Crystal; Case; Method; Remark; ω_max of the defect (harmonic, host fixed) [1/cm]; net Bader charge of that chlorine atom [e]
Cl_O in a-InGaZnO4; charge +1, as a chloride ion, with Cl bonded to Zn at 2.39 Å, In at 2.53 Å; DFT-r2SCAN; a learned potential made the glass; 276; -0.67